Computed values

formula, case, theory, remark, result
amorphous indium gallium oxide with an atomic In:Ga ratio of 3:1, "O atom (bonded to 2 In and 1 Ga; 3.69 Å from the defect) at an O vacancy holding one H (charge -1; as H on metal; the missing O was bonded to 2 In and 2 Ga; nearest metals Ga at 1.8 Å, In at 2.3 Å, In at 2.6 Å, Ga at 3.4 Å and Ga at 3.5 Å)", r²SCAN, "such values missed their lab check; a learned potential made the glass; the structure isn't a minimum in HSE06; it may ionize in a larger cell; metals trap two of the electrons, and in HSE06 such forms are almost never as stable as charge +1; includes a lasting rearrangement of the glass", quadrupole coupling C_Q of ¹⁷O 5.46 MHz; field-gradient asymmetry η 0.18
amorphous In-Ga-Zn-O (In:Ga:Zn = 5:1:6), "O atom (bonded to 3 In at 2.09 to 2.23 Å), defect-free, quenched sample 6", HSE06 on r2SCAN geometries, such values missed their lab check; a learned potential made the glass, quadrupole coupling C_Q of ¹⁷O 4.88 MHz
amorphous In-Ga-Zn-O (In:Ga:Zn = 1:4:1), "O atom (bonded to 1 In and 2 Ga; 3.00 Å from the defect) at an O vacancy (charge +2; the missing O was bonded to 2 Ga and 1 Zn; nearest metals Ga at 2.3 Å, Zn at 2.4 Å, Ga at 2.6 Å, Ga at 3.5 Å and Ga at 3.6 Å)", r²SCAN, such values missed their lab check; a learned potential made the glass, quadrupole coupling C_Q of ¹⁷O 4.88 MHz; field-gradient asymmetry η 0.23
amorphous gallium zinc oxide with an atomic Ga:Zn ratio of 1:1, "O atom (bonded to 2 Ga and 1 Zn; 3.07 Å from the defect) at interstitial H (charge -1; as H on metal; nearest metals Zn at 1.6 Å, Ga at 1.8 Å, Zn at 2.4 Å, Ga at 3.0 Å and Zn at 3.1 Å)", r²SCAN, such values missed their lab check; a learned potential made the glass; usually not the lowest form at this charge, quadrupole coupling C_Q of ¹⁷O 5.38 MHz; field-gradient asymmetry η 0.37
amorphous In-Ga-Zn-O (In:Ga:Zn = 3:1:1), "O atom (bonded to 2 In and 2 Ga at 1.86 to 2.20 Å), defect-free, quenched sample 5", HSE06 on r2SCAN geometries, "such values missed their lab check; a learned potential made the glass; the sign means little, as η is near 1", quadrupole coupling C_Q of ¹⁷O -1.85 MHz
amorphous InGaZnO4, "O atom (neighbours Ga at 1.84 Å (which has 4 O), Zn at 2.02 Å (4 O), In at 2.11 Å (5 O); 3.22 Å from the defect) at an O vacancy (charge +2; the missing O was bonded to 4 Zn; nearest metals Zn at 2.3 Å, Zn at 2.4 Å, Zn at 2.4 Å, Zn at 3.3 Å and Zn at 3.4 Å)", LAK on r2SCAN geometries, such values missed their lab check; a learned potential made the glass, quadrupole coupling C_Q of ¹⁷O 3.85 MHz; field-gradient asymmetry η 0.50
amorphous In-Ga oxide (In:Ga = 1:1), "O atom (bonded to 1 In and 3 Ga; to 1 In and 2 Ga without the defect; 2.63 Å from the defect) at interstitial H (charge -1; as H on metal; nearest metals Ga at 1.7 Å, Ga at 2.0 Å, In at 3.1 Å, In at 3.1 Å and In at 3.3 Å)", HSE06 on r2SCAN geometries, such values missed their lab check; a learned potential made the glass; usually not the lowest form at this charge, quadrupole coupling C_Q of ¹⁷O 2.13 MHz
amorphous In-Ga-Zn-O (In:Ga:Zn = 2:3:1), "O atom (bonded to 2 Ga and 1 Zn; 3.76 Å from the defect) at an O vacancy holding one H (charge +1; as H on metal; the missing O was bonded to 2 Ga and 1 Zn; nearest metals Ga at 1.7 Å, Zn at 2.2 Å, Ga at 2.2 Å, Zn at 2.8 Å and Ga at 3.2 Å)", HSE06 on r2SCAN geometries, such values missed their lab check; a learned potential made the glass; includes a lasting rearrangement of the glass, quadrupole coupling C_Q of ¹⁷O 4.16 MHz
amorphous In-Ga oxide (In:Ga = 2:1), "O atom (bonded to 2 In and 2 Ga at 1.87 to 2.47 Å), defect-free, quenched sample 3", HSE06 on r2SCAN geometries, "such values missed their lab check; a learned potential made the glass; the sign means little, as η is near 1", quadrupole coupling C_Q of ¹⁷O 3.56 MHz
amorphous In2O3, "O atom (bonded to 4 In; to 3 In without the defect; 2.45 Å from the defect) at an O vacancy holding one H (charge -1; as H on metal; the missing O was bonded to 3 In; nearest metals In at 1.7 Å, In at 1.9 Å, In at 2.2 Å, In at 3.3 Å and In at 3.7 Å)", LAK on r2SCAN geometries, "such values missed their lab check; a learned potential made the glass; the structure isn't a minimum in HSE06; it may ionize in a larger cell; metals trap two of the electrons, and in HSE06 such forms are almost never as stable as charge +1", quadrupole coupling C_Q of ¹⁷O 2.73 MHz
amorphous In-Ga-Zn-O (In:Ga:Zn = 3:2:1), "O atom (bonded to 2 Ga and 1 Zn; 3.22 Å from the defect) at interstitial H (charge -1; as a hydroxyl; nearest metals In at 2.6 Å, Ga at 2.6 Å, In at 2.6 Å, In at 2.6 Å and Ga at 2.9 Å)", LAK on r2SCAN geometries, "such values missed their lab check; a learned potential made the glass; it may ionize in a larger cell; metals trap two of the electrons, and in HSE06 such forms are almost never as stable as charge +1", quadrupole coupling C_Q of ¹⁷O 5.36 MHz
amorphous In-Ga-Zn-O (In:Ga:Zn = 1:2:1), "O atom (bonded to 1 In and 2 Ga; 2.64 Å from the defect) at an O vacancy holding two H (charge 0; as two H on metals; the missing O was bonded to 2 In, 1 Ga and 1 Zn; nearest metals Zn at 2.1 Å, In at 2.2 Å, Ga at 2.3 Å, In at 2.4 Å and In at 3.3 Å)", HSE06 on r2SCAN geometries, such values missed their lab check; a learned potential made the glass, quadrupole coupling C_Q of ¹⁷O 5.89 MHz
amorphous indium gallium oxide with an atomic In:Ga ratio of 1:5, "O atom (bonded to 4 Ga at 1.92 to 2.23 Å), defect-free, quenched sample 5", HSE06 on r2SCAN geometries, such values missed their lab check; a learned potential made the glass, quadrupole coupling C_Q of ¹⁷O -2.59 MHz
amorphous gallium zinc oxide with an atomic Ga:Zn ratio of 1:2, "O atom (bonded to 1 Ga and 3 Zn; 3.77 Å from the defect) at an O vacancy (charge +2; the missing O was bonded to 1 Ga and 2 Zn; nearest metals Zn at 2.1 Å, Zn at 2.1 Å, Ga at 2.5 Å, Zn at 2.9 Å and Zn at 3.3 Å)", LAK on r2SCAN geometries, such values missed their lab check; a learned potential made the glass; includes a lasting rearrangement of the glass, quadrupole coupling C_Q of ¹⁷O -2.66 MHz
amorphous In-Zn oxide (In:Zn = 1:3), "O atom (bonded to 4 Zn; 2.91 Å from the defect) at an O vacancy holding one H (charge -1; as H on metal; the missing O was bonded to 2 In and 1 Zn; nearest metals Zn at 1.9 Å, In at 2.1 Å, In at 2.2 Å, Zn at 2.6 Å and Zn at 2.9 Å)", r²SCAN, "such values missed their lab check; a learned potential made the glass; it may ionize in a larger cell; metals trap two of the electrons, and in HSE06 such forms are almost never as stable as charge +1", quadrupole coupling C_Q of ¹⁷O -2.73 MHz; field-gradient asymmetry η 0.27
amorphous In-Ga-Zn-O (In:Ga:Zn = 1:3:6), "O atom (bonded to 1 In, 1 Ga and 1 Zn; 3.73 Å from the defect) at an O vacancy with one H 2.9 Å away (charge -1; as H on metal; the missing O was bonded to 1 Ga and 2 Zn; the metals nearest to the vacant site are Ga at 1.5 Å, Zn at 1.7 Å, Zn at 1.8 Å, Zn at 2.7 Å and Ga at 3.3 Å)", r²SCAN, "such values missed their lab check; a learned potential made the glass; metals trap two of the electrons, and in HSE06 such forms are almost never as stable as charge +1", quadrupole coupling C_Q of ¹⁷O 4.82 MHz; field-gradient asymmetry η 0.46
amorphous indium zinc oxide with an atomic In:Zn ratio of 1:2, "O atom (bonded to 1 In and 3 Zn at 1.91 to 2.22 Å), defect-free, quenched sample 4", r²SCAN, such values missed their lab check; a learned potential made the glass, quadrupole coupling C_Q of ¹⁷O -1.19 MHz; field-gradient asymmetry η 0.73
amorphous indium zinc oxide with an atomic In:Zn ratio of 1:1, "O atom (bonded to 2 In and 2 Zn; 2.63 Å from the defect) at interstitial H (charge +1; as a hydroxyl; nearest metals Zn at 2.3 Å, Zn at 2.3 Å, Zn at 2.6 Å, Zn at 2.9 Å and In at 3.0 Å)", r²SCAN, such values missed their lab check; a learned potential made the glass, quadrupole coupling C_Q of ¹⁷O -1.37 MHz; field-gradient asymmetry η 0.52
amorphous Ga-Zn oxide (Ga:Zn = 2:1), "O atom (bonded to 2 Ga and 1 Zn; 3.35 Å from the defect) at an O vacancy (charge +2; the missing O was bonded to 2 Ga and 1 Zn; nearest metals Ga at 1.9 Å, Ga at 2.1 Å, Zn at 2.5 Å, Ga at 3.4 Å and Ga at 3.5 Å)", LAK on r2SCAN geometries, such values missed their lab check; a learned potential made the glass, quadrupole coupling C_Q of ¹⁷O 5.67 MHz
amorphous form of Ga₂O₃, "O atom (bonded to 3 Ga; 2.64 Å from the defect) at an O vacancy with one H 3.0 Å away (charge -1; as H on metal; the missing O was bonded to 3 Ga; the metals nearest to the vacant site are Ga at 1.5 Å, Ga at 1.8 Å, Ga at 2.3 Å, Ga at 3.2 Å and Ga at 3.5 Å)", LAK on r2SCAN geometries, such values missed their lab check; a learned potential made the glass; metals trap two of the electrons, quadrupole coupling C_Q of ¹⁷O 4.93 MHz
amorphous In-Ga-Zn oxide (In:Ga:Zn = 2:1:3), "O atom (bonded to 1 In and 4 Zn; 3.70 Å from the defect) at interstitial H (charge +1; as a hydroxyl; nearest metals Zn at 2.4 Å, Zn at 2.5 Å, Zn at 2.6 Å, Ga at 2.9 Å and Zn at 3.2 Å)", HSE06 on r2SCAN geometries, "such values missed their lab check; a learned potential made the glass; includes a lasting rearrangement of the glass; the sign means little, as η is near 1", quadrupole coupling C_Q of ¹⁷O 1.19 MHz
amorphous In-Ga-Zn-O (In:Ga:Zn = 5:1:3), "O atom (bonded to 1 In and 2 Zn; to 3 In and 1 Zn without the defect; 1.86 Å from the defect) at an O vacancy (charge +2; the missing O was bonded to 3 In and 1 Zn; nearest metals Zn at 2.1 Å, In at 2.5 Å, In at 2.6 Å, In at 2.8 Å and Zn at 3.1 Å)", r²SCAN, such values missed their lab check; a learned potential made the glass; includes a lasting rearrangement of the glass, quadrupole coupling C_Q of ¹⁷O 5.16 MHz; field-gradient asymmetry η 0.31
amorphous In-Ga-Zn-O (In:Ga:Zn = 2:1:1), "O atom (bonded to 1 In and 3 Ga; 3.03 Å from the defect) at an O vacancy with one H 2.1 Å away (charge -1; as H on metal; the missing O was bonded to 2 Ga and 1 Zn; the metals nearest to the vacant site are Ga at 1.6 Å, Zn at 1.9 Å, Ga at 1.9 Å, Ga at 2.7 Å and Zn at 3.4 Å)", HSE06 on r2SCAN geometries, "such values missed their lab check; a learned potential made the glass; it may ionize in a larger cell; metals trap two of the electrons, and in HSE06 such forms are almost never as stable as charge +1", quadrupole coupling C_Q of ¹⁷O -1.89 MHz
amorphous indium gallium oxide with an atomic In:Ga ratio of 1:2, "O atom (bonded to 1 In and 2 Ga; 3.64 Å from the defect) at interstitial H (charge -1; as a hydroxyl; nearest metals Ga at 2.5 Å, Ga at 2.5 Å, Ga at 2.5 Å, Ga at 2.6 Å and In at 2.8 Å)", r²SCAN, "such values missed their lab check; a learned potential made the glass; metals trap two of the electrons, and in HSE06 such forms are almost never as stable as charge +1; includes a lasting rearrangement of the glass", quadrupole coupling C_Q of ¹⁷O 4.26 MHz; field-gradient asymmetry η 0.53
amorphous In-Ga-Zn-O (In:Ga:Zn = 4:1:1), "O atom (bonded to 4 In; 3.61 Å from the defect) at an O vacancy holding one H (charge -1; as H on metal; the missing O was bonded to 4 In; nearest metals In at 1.9 Å, In at 1.9 Å, In at 2.2 Å, In at 2.7 Å and In at 3.9 Å)", HSE06 on r2SCAN geometries, "such values missed their lab check; a learned potential made the glass; it may ionize in a larger cell; metals trap two of the electrons, and in HSE06 such forms are almost never as stable as charge +1", quadrupole coupling C_Q of ¹⁷O 1.85 MHz
amorphous In-Ga-Zn-O (In:Ga:Zn = 1:1:2), "O atom (bonded to 1 In and 3 Zn; 2.98 Å from the defect) at an O vacancy holding two H (charge +2; as one H on metal and a hydroxyl; the missing O was bonded to 1 Ga and 2 Zn; nearest metals Ga at 1.9 Å, Zn at 2.0 Å, Zn at 2.5 Å, Ga at 3.3 Å and Zn at 3.4 Å)", r²SCAN, "such values missed their lab check; a learned potential made the glass; the sign means little, as η is near 1", quadrupole coupling C_Q of ¹⁷O -2.08 MHz; field-gradient asymmetry η 0.92
amorphous In-Ga-Zn-O (In:Ga:Zn = 1:3:2), "O atom (bonded to 2 Ga and 1 Zn; to 2 Ga and 2 Zn without the defect; 1.65 Å from the defect) at an O vacancy (charge +2; the missing O was bonded to 2 Ga and 1 Zn; nearest metals Ga at 1.9 Å, Zn at 2.6 Å, Ga at 2.6 Å, Ga at 3.3 Å and Zn at 3.4 Å)", r²SCAN, such values missed their lab check; a learned potential made the glass, quadrupole coupling C_Q of ¹⁷O 5.53 MHz; field-gradient asymmetry η 0.73
amorphous In-Ga-Zn oxide (In:Ga:Zn = 2:1:2), "O atom (bonded to 2 In and 1 Ga; 3.44 Å from the defect) at interstitial H (charge -1; as H on metal; nearest metals Zn at 1.6 Å, Ga at 1.8 Å, In at 2.8 Å, In at 3.1 Å and In at 3.3 Å)", HSE06 on r2SCAN geometries, such values missed their lab check; a learned potential made the glass; usually not the lowest form at this charge, quadrupole coupling C_Q of ¹⁷O 6.06 MHz
amorphous gallium zinc oxide with an atomic Ga:Zn ratio of 5:1, "O atom (bonded to 1 Ga and 2 Zn; 3.44 Å from the defect) at interstitial H (charge -1; as H on metal; nearest metals Ga at 1.7 Å, Ga at 1.8 Å, Ga at 2.8 Å, Ga at 3.0 Å and Ga at 3.6 Å)", r²SCAN, such values missed their lab check; a learned potential made the glass; usually not the lowest form at this charge; includes a lasting rearrangement of the glass, quadrupole coupling C_Q of ¹⁷O 4.70 MHz; field-gradient asymmetry η 0.65
amorphous In-Ga-Zn-O (In:Ga:Zn = 10:1:1), "O atom (bonded to 4 In; 3.58 Å from the defect) at interstitial H (charge +1; as a hydroxyl; nearest metals In at 2.8 Å, In at 2.9 Å, In at 2.9 Å, In at 3.0 Å and In at 3.0 Å)", LAK on r2SCAN geometries, such values missed their lab check; a learned potential made the glass; includes a lasting rearrangement of the glass, quadrupole coupling C_Q of ¹⁷O 2.29 MHz
amorphous In-Zn oxide (In:Zn = 2:1), "O atom (bonded to 3 In and 1 Zn at 1.93 to 2.30 Å), defect-free, quenched sample 8", HSE06 on r2SCAN geometries, such values missed their lab check; a learned potential made the glass, quadrupole coupling C_Q of ¹⁷O -1.69 MHz